Calculated properties

Crystal	Symmetry	System	Theory	Remark	Result
Mg2LaNi9	R-3m, rhombohedral	-	GGA-PBEsol	-	density of states within about 0.4 eV of the Fermi energy 1.111 states/eV per atom; spin polarization near the Fermi level -9.12 %; largest local spin magnetic moment μ_spin 0.123 μB
Hf4TiCN4	I4/m, tetragonal	oxygen incorporated on the nitrogen sublattice (O_N), site fraction 1/16	HSE	-	density of states within about 0.4 eV of the Fermi energy 0.265 states/eV per atom
YbIn	Pm-3m, cubic	-	HISS	-	density of states within about 0.4 eV of the Fermi energy 0.392 states/eV per atom
B2 TiRu	-	gold incorporated on the ruthenium sublattice (Au_Ru), site fraction 1/16	OFR2	-	density of states within about 0.4 eV of the Fermi energy 0.432 states/eV per atom
Mg3La4Ag	P4/mmm, tetragonal	neutral vacant lanthanum site (Va_La) (14-fold site), cell size N_atoms = 32	LDA	-	density of states within about 0.4 eV of the Fermi energy 0.991 states/eV per atom
YPt2Ge2	P4/nmm	neutral Ge vacancy (5-fold site), 30-atom cell	optB88-vdW	-	density of states within about 0.4 eV of the Fermi energy 0.517 states/eV per atom
TiHfTaSe6	P3m1, trigonal	neutral hydrogen at an interstitial site (H_i), cell size N_atoms = 36	r²SCAN	-	density of states within about 0.4 eV of the Fermi energy 0.383 states/eV per atom
MnAl2	Cmcm, orthorhombic	zinc incorporated on the aluminum sublattice (Zn_Al) (next to 6 Al and 6 Mn), site fraction 1/24	HSE	not the ground state	density of states within about 0.4 eV of the Fermi energy 0.378 states/eV per atom; spin polarization near the Fermi level -16.63 %; total spin moment per cell 43.26 μB; largest local spin magnetic moment μ_spin 4.012 μB
ZrIn2Ga	I4/mmm, tetragonal	neutral vacant zirconium site (Va_Zr), cell size N_atoms = 36	r²SCAN	-	density of states within about 0.4 eV of the Fermi energy 0.335 states/eV per atom
Si3C2Ge	Pmn21, orthorhombic	neutral antisite silicon on the germanium sublattice (Si_Ge), cell size N_atoms = 24	r²SCAN-L	-	density of states within about 0.4 eV of the Fermi energy 0.115 states/eV per atom
Hf4ZnC2Sb	P-6m2, hexagonal	tantalum incorporated on the hafnium sublattice (Ta_Hf) (site 1 of 2), site fraction 1/16	SOGGA	-	density of states within about 0.4 eV of the Fermi energy 0.468 states/eV per atom
RuPt6Pd	P4/mmm, tetragonal	neutral vacant platinum site (Va_Pt) (next to 8 Pt and 4 Ru), cell size N_atoms = 32	r²SCAN	-	density of states within about 0.4 eV of the Fermi energy 1.242 states/eV per atom
MoAl5	R-3c, rhombohedral	platinum incorporated on the molybdenum sublattice (Pt_Mo), site fraction 1/8	r²SCAN+D3(BJ)-ATM+SOC	-	density of states within about 0.4 eV of the Fermi energy 0.286 states/eV per atom
Ba2Ti2O5	P4/mmm, tetragonal	neutral antisite barium on the titanium sublattice (Ba_Ti), cell size N_atoms = 36	SCAN+rVV10	-	density of states within about 0.4 eV of the Fermi energy 0.320 states/eV per atom
HfZrIr4Zn2	P4/mmm	Ta substituting for Zr, 1 in 4	HSE12s	doubtful	density of states within about 0.4 eV of the Fermi energy 0.279 states/eV per atom
Hf6Zr2CN7	Pmmm, orthorhombic	neutral vacant zirconium site (Va_Zr) (next to 2 C and 4 N), cell size N_atoms = 32	HISS	-	density of states within about 0.4 eV of the Fermi energy 0.192 states/eV per atom